{"formula": "a-TeO2", "case": "reaction Te-O + H2O → Te-OH + H-O of one molecule with one Te-O bond, min. found across such bonds", "xc": "r2SCAN+rVV10", "remark": "this method missed its lab check on reaction energies; a learned potential made the glass; the attacked bond doesn't fully break", "product-state energy with the free molecule plus empty glass as the zero of energy (negative = more stable) [eV]": -0.68}
{"formula": "amorphous SiOₓ with x = 1.75 (modelled as Si40O70)", "case": "reaction Si-Si + H2 → Si-H + H-Si of one molecule with one Si-Si bond, lowest found in a search over such bonds", "xc": "r2SCAN+rVV10", "remark": "this method missed its lab check on reaction energies; the glass is a bond-switching model", "product-state energy with the free molecule plus empty glass as the zero of energy (negative = more stable) [eV]": -0.14}
{"formula": "the reaction CH3OH* → CH2OH* + H* on Ir(111) precovered with 1.9 (Cp) per nm²", "case": "1.61 nm² cell", "xc": "optB88-vdW//rev-vdW-DF2", "remark": "not checked against measurements; the layer has a lower arrangement that the search missed", "reaction energy for separately adsorbed reactants and products [eV]": -0.15}
{"formula": "elementary step CHCHCCCHCHCCH* + * → CHCCHCHCC* + C2H2* on Rh(100)", "xc": "r2SCAN+rVV10//rev-vdW-DF2", "remark": "not checked against measurements", "reaction energy for separately adsorbed reactants and products [eV]": -0.67}
{"formula": "CH3NH* dissociating to CH2NH* + H* on Al/Cu-terminated η2-CuAl(001) (b < c < a)", "xc": "optB88-vdW//rev-vdW-DF2", "remark": "not checked against measurements", "reaction energy for separately adsorbed reactants and products [eV]": 0.23}
{"formula": "AlH(CH3)2* → AlH(CH3)* + CH3* over NiAl(110) terminated by Al and Ni, acac precoverage 2.4 nm⁻²", "case": "1.64 nm² cell, acac: acetylacetonate", "xc": "r2SCAN+rVV10//rev-vdW-DF2", "remark": "this method puts whole depositions too far uphill; an adsorbed state may be short-lived", "reaction energy for separately adsorbed reactants and products [eV]": -0.44}
{"formula": "reaction Ni(tmeda)Cl* + AlH(CH3)2Cl* → NiH(tmeda)Cl* + Al(CH3)2Cl* on Al-terminated Ni2Al3(10-11)", "case": "tmeda: tetramethylethylenediamine", "xc": "optB88-vdW//rev-vdW-DF2", "remark": "this method puts whole depositions too far uphill", "reaction energy for separately adsorbed reactants and products [eV]": 0.05}
{"formula": "LiF(100)", "case": "ligand transfer F* + SiCl3(CH3) → Cl* + SiFCl2(CH3), which hands Cl to a top Li atom (originally bonded to 5 F), 1.18 nm² cell", "xc": "ωB97M-V//r2SCAN+rVV10", "remark": "not checked against measurements; the product has a lower form", "energy of reaction between the separated reactants and the separated products [eV]": 1.41, "desorption energy (E_des) of the gas-phase product [eV]": 0.92}
{"formula": "the reaction CH3F* → CH3* + F* on Hf/N-terminated HfN(100)", "xc": "RPBE//rev-vdW-DF2", "remark": "not checked against measurements", "reaction energy for separately adsorbed reactants and products [eV]": -3.31}
{"formula": "the reaction SiH4* → SiH3* + H* on Mo(321) precovered with 6.3 I per nm²", "case": "1.11 nm² cell", "xc": "r2SCAN+rVV10//rev-vdW-DF2", "remark": "not checked against measurements; an adsorbed state may be short-lived; it may split as it lands", "reaction energy for separately adsorbed reactants and products [eV]": -1.31}
{"formula": "bond cleavage in adsorbed SiH2OH yielding SiHOH* + H* on the Mo/Si termination of tetragonal MoSi2(110)", "xc": "r2SCAN+rVV10//rev-vdW-DF2", "remark": "not checked against measurements", "reaction energy for separately adsorbed reactants and products [eV]": -0.20}
{"formula": "Ta(110) with a terrace F density of 0.8 per nm²", "case": "etch step *TaF + *F → TaF2(g) (the Ta is an adatom, and takes F from the terrace), 1.23 nm^2 surface supercell", "xc": "RPBE//r2SCAN+rVV10", "remark": "not checked against measurements; its electronic state is in doubt; the open-shell product is less sure", "reaction energy to the separated products [eV]": 3.79}
{"formula": "the reaction CH3NC(CH3)(O)NCH3* → CH3NC(CH3)O* + CH3N* on Cu(111)", "xc": "rev-vdW-DF2", "remark": "not checked against measurements", "reaction energy for separately adsorbed reactants and products [eV]": -1.40}
{"formula": "pristine Al(111) surface", "case": "reaction Si2H6 → SiH3* + SiH3* (dissociative adsorption), periodic surface cell, 1.10 nm²", "xc": "r2SCAN+rVV10", "remark": "not checked against measurements; other bonds change too", "reaction energy from separated reactants to product [eV]": -0.14}
{"formula": "reaction Si(CH3)2(N(C(CH3)(NCH(CH3)2))(CH(CH3)2))* → iPr-amd* + Si(CH3)2* on Co(0001)", "case": "iPr-amd: N,N'-diisopropylacetamidinate", "xc": "rev-vdW-DF2", "remark": "not checked against measurements", "reaction energy for separately adsorbed reactants and products [eV]": -0.28}
{"formula": "SiHI2(a) → SiHI(a) + I(a) on the Si-terminated (110) face of Mo5Si3", "xc": "r2SCAN+rVV10//rev-vdW-DF2", "remark": "not checked against measurements", "reaction energy for separately adsorbed reactants and products [eV]": -0.57}
{"formula": "the reaction CHOH* → CH* + OH* on Sc/Si-terminated ScSi(010) (axes c < a < b)", "xc": "r2SCAN+rVV10//rev-vdW-DF2", "remark": "not checked against measurements", "reaction energy for separately adsorbed reactants and products [eV]": -2.28}
{"formula": "InAs (110) surface, otherwise clean", "case": "reaction C2H5* + H* → C2H6(g) (recombinative desorption) at two top atoms that face each other across a trough (In-C2H5 and As-H), periodic surface cell, 1.57 nm²", "xc": "RPBE//r2SCAN+rVV10", "remark": "not checked against measurements", "reaction energy to the separated products [eV]": -1.30, "surface reaction energy excluding product desorption [eV]": -1.12, "E_des of the gaseous product [eV]": -0.17}
{"formula": "the reaction HCOOH* → COOH* + H* on Ru(0001) precovered with 1.9 (MeCp) per nm²", "case": "1.59 nm² cell", "xc": "rev-vdW-DF2", "remark": "not checked against measurements", "reaction energy for separately adsorbed reactants and products [eV]": -0.98}
{"formula": "otherwise H-covered Ge(111)", "case": "reaction F* + H* → HF(g) (recombinative desorption) at two neighbouring top atoms (Ge-F and Ge-H), 1.25 nm² cell", "xc": "r2SCAN+rVV10", "remark": "not checked against measurements", "reaction energy to the separated products [eV]": 2.07, "surface reaction energy excluding product desorption [eV]": 1.67, "E_des of the gaseous product [eV]": 0.40}
{"formula": "Si3N4 (amorphous, surface NH2: 4.3 nm⁻², surface NH: 4.3 nm⁻²)", "case": "etch step (*N)SiF3 + HF(g) + H2O(g) → *NH + H2O(g) + SiF4(g) (HF breaking the last Si-N back bond, with H2O as the proton's relay; once the site has reacted with 2 HF), Si site with initial Si-F bond lengths of 1.58, 1.58 and 1.58 Å and Si-N of 1.67 Å, cleavage of the 1.67 Å bond, 1.16 nm² surface cell", "xc": "HSE06-D3(BJ)//r2SCAN+rVV10", "remark": "not checked against measurements; its edge-sharing tetrahedra may be unusually reactive; one patch of a glass that a learned potential made; one site of one small amorphous model; the surface is metastable, as it has a lower form", "net energy change from isolated reactants to isolated products [eV]": 0.03, "ΔE (separated reactants → adsorbed products) [eV]": -0.79, "energy to remove the two co-adsorbed product molecules to the gas phase [eV]": 0.83}
{"formula": "(101) face of α-cristobalite (SiO2) bearing 4.9 single silanols (≡Si–OH) per square nanometre", "case": "reaction Mg-O-H* + TiCl4 → Mg-O-TiCl3* + HCl (next cycle's ligand exchange; following O-H* + MgCp2 → O-Mg(C5H5)* + CpH and then O-Mg(C5H5)* + H2O → O-Mg(OH)* + CpH; the grafted Mg is bonded to two O and one OH of the surface), slab area 1.63 nm² per cell", "xc": "rev-vdW-DF2//r2SCAN+rVV10", "remark": "not checked against measurements; the reference surface relaxed to a lower form; the starting fragment isn't quite the equation's", "net energy change from isolated reactants to isolated products [eV]": -0.36, "reaction energy from separated reactants to separated products at the most favorable site found [eV]": -0.45, "energy of the adsorbed products relative to the separated reactants, prior to desorption [eV]": -0.74, "desorption energy E_des of the gaseous product [eV]": 0.38}
{"formula": "a-Nb2O5", "case": "reaction Nb-O + H2 → Nb-H + H-O of one molecule with one Nb-O bond, attack at the Nb of one NbO7 unit, 1.89 Å bond taken as typical, leaving O shared by 2 Nb with a bridging angle of 139°", "xc": "PBE0-D3(BJ) on r2SCAN+rVV10 geometries", "remark": "the same calculation in r2SCAN+rVV10 missed its lab check on reaction energies; a learned potential made the glass; other bonds change too; the search is unsure in glasses with a metal; reducing the cations instead may be far more favourable; the attacked bond doesn't fully break", "product-state energy with the free molecule plus empty glass as the zero of energy (negative = more stable) [eV]": 0.98}
{"formula": "reaction CH3C(O)CHC(CH2)O* → CH3C(O)CHCCH2* + O* on Si-terminated IrSi(011) (axes b < a < c) precovered with 15.3 Si per nm²", "case": "cell cross-section 1.57 nm^2", "xc": "r2SCAN+rVV10//rev-vdW-DF2", "remark": "not checked against measurements; the surface itself rearranges; an adsorbed state may be short-lived; the layer is metastable", "reaction energy for separately adsorbed reactants and products [eV]": -1.13}
{"formula": "the reaction AlClF2* → AlF2* + Cl* on Al-terminated D023-ZrAl3(110)", "xc": "optB88-vdW//rev-vdW-DF2", "remark": "this method puts whole depositions too far uphill", "reaction energy for separately adsorbed reactants and products [eV]": 0.20}
{"formula": "H/4H-SiC(0001) at a coverage of one H on every surface Si site", "case": "etch step (*C)3Si• + ClF3(g) → (*C)3SiF + ClF2(g) (the dangling bond taking F from ClF3), supercell cross-section 0.98 nm²", "xc": "HSE06-D3(BJ)//r2SCAN+rVV10", "remark": "not checked against measurements; a state is metallic, and so sensitive to the k-mesh; its electronic state is in doubt; on the hexagonally stacked one of this polytype's two terraces", "ΔE (separated reactants → adsorbed products) [eV]": -4.60}
{"formula": "the reaction cyclo[CH(CH3)CH2N(CH3)2SiO]* → SiN(CH2CH(CH3)(O))(CH3)2* on Ni(111)", "xc": "RPBE//rev-vdW-DF2", "remark": "not checked against measurements", "reaction energy for separately adsorbed reactants and products [eV]": 1.50}
{"formula": "Ta–Br bond cleavage in TaBr* on Si-terminated TaSi2(10-12) precovered to 3.9 Cl per nm²", "case": "cell cross-section 1.53 nm^2", "xc": "RPBE//rev-vdW-DF2", "remark": "this method puts whole depositions too far uphill; the layer rearranges into a higher form than its reference, and a lower one may exist; an adsorbed state may be short-lived", "reaction energy for separately adsorbed reactants and products [eV]": 1.59}
{"formula": "reaction Ti(CH3)(NH3)Cp2* → Ti(NH3)Cp2* + CH3* on N/Ti-terminated TiN(100)", "xc": "RPBE//rev-vdW-DF2", "remark": "this method puts whole depositions too far uphill", "reaction energy for separately adsorbed reactants and products [eV]": 1.03}
{"formula": "the reaction cyclo[CCHCHCHCHCH]* → cyclo[CCCHCHCHCH]* + H* on Si/Ti-terminated Ti5Si3(0001)", "xc": "optB88-vdW//rev-vdW-DF2", "remark": "not checked against measurements; the program warned about an electronic state", "reaction energy for separately adsorbed reactants and products [eV]": -1.55}
{"formula": "Si0.5Ge0.5(100)-(2×1):Cl (one Cl per dimer atom)", "case": "etch step (*Ge)GeCl3 + H(g) → *Ge• + GeHCl3(g) (H• breaking the last Ge-Ge back bond; once the site has reacted with 2 Cl2), at a site with one Ge that starts bonded to Cl at 2.17, Cl at 2.17, Cl at 2.19 and Ge at 2.57 Å, whose 2.57 Å bond breaks, 1.22 nm² cell", "xc": "r2SCAN+rVV10", "remark": "not checked against measurements; includes the strain of a crowded layer; may include the relief of strain in an etched pit; one random arrangement of the alloy", "net energy change from isolated reactants to isolated products [eV]": -2.89, "ΔE (separated reactants → adsorbed products) [eV]": -3.24, "desorption energy of the gas-phase product [eV]": 0.35}
{"formula": "SiClI3* dissociation into SiI3* and Cl* on the Si-terminated C49-TiSi2(021) surface (a < c < b)", "xc": "r2SCAN+rVV10//rev-vdW-DF2", "remark": "not checked against measurements; the surface itself rearranges; an adsorbate has partly split", "reaction energy for separately adsorbed reactants and products [eV]": -1.69}